DFT results

| compound | space group | system | theory | remark | result |
|---|---|---|---|---|---|
| B5P2As2Sb | R3m, #160 | neutral point defect V_As (site 2 of 2), supercell of 30 atoms | PBEsol | doubtful: the moment doesn't fit the electron count, so bands are partly filled on this k-mesh | calculated gap between filled and empty levels 0.000 eV |
| ordered GaP0.625Sb0.375 | R3, #146 | neutral point defect P_i, supercell of 32 atoms | HSE06 | - | calculated gap between filled and empty levels 0.000 eV |
| VTaO5 | Pnma, #62 | point defect Zn_V, on 1 of 4 sublattice sites | HSE06 | - | calculated gap between filled and empty levels 0.000 eV; net spin moment of the cell 3 μB; largest spin moment on one atom 0.944 μB |
| Si7Ge3Sn4 | P1, #1 | point defect Ga_Sn (next to 1 Si and 3 Sn), on 1 of 8 sublattice sites | OFR2 | - | calculated gap between filled and empty levels 0.000 eV |
| IrCs3O4 | I4/mmm, #139 | point defect Cl_O, on 1 of 16 sublattice sites | rMS-RPBEl | - | calculated gap between filled and empty levels 0.019 eV |
| MgH4O2I2 | C2/m, #12 | point defect S_I, on 1 of 6 sublattice sites | DD-r2SCANH | - | calculated gap between filled and empty levels 3.708 eV; net spin moment of the cell 1 μB; largest spin moment on one atom 0.539 μB |
| rhombohedral perovskite LAO | - | point defect Ti_La, on 1 of 8 sublattice sites | HSE06 | - | calculated gap between filled and empty levels 2.997 eV; net spin moment of the cell 1 μB; largest spin moment on one atom 0.909 μB |
| TlNaO2 | I4_1/amd, #141 | point defect Hg_Na, on 1 of 8 sublattice sites | PBEsol | - | calculated gap between filled and empty levels 0.000 eV |
| TiFe3Bi3PbO12 | P1, #1 | neutral point defect V_O (site 11 of 12), supercell of 40 atoms | PBEsol | not the ground state | calculated gap between filled and empty levels 0.000 eV |
| VHfF6 | Fm-3m, #225 | point defect Cr_V, on 1 of 4 sublattice sites | HSE06 | - | calculated gap between filled and empty levels 3.422 eV; net spin moment of the cell 13 μB; largest spin moment on one atom 3.720 μB |
| ZnCd5S4Te2 | P3m1, #156 | point defect Br_Te (site 2 of 2), on 1 of 8 sublattice sites | AM05 | - | calculated gap between filled and empty levels 0.000 eV |
| ZnN2H4Te | P2_1, #4 | neutral point defect V_H (site 1 of 4), supercell of 32 atoms | optB88-vdW | - | calculated gap between filled and empty levels 0.688 eV |
| SC16 gallium(III) arsenide | - | point defect Bi_As, on 1 of 16 sublattice sites | HSE06 | - | calculated gap between filled and empty levels 0.051 eV |
| AlLa5Se8 | I-4, #82 | point defect Br_Se (site 1 of 2), on 1 of 16 sublattice sites | HSE06 | - | calculated gap between filled and empty levels 0.000 eV |
| ordered Sn0.1875Si0.8125 | Pm, #6 | point defect Ga_Sn (site 2 of 3), on 1 of 6 sublattice sites | PBEsol | - | calculated gap between filled and empty levels 0.000 eV |
| β-magnesium molybdate | - | point defect Mn_Mo (site 2 of 2), on 1 of 4 sublattice sites | DD-r2SCANH | - | calculated gap between filled and empty levels 3.656 eV; net spin moment of the cell 1 μB; largest spin moment on one atom 1.360 μB |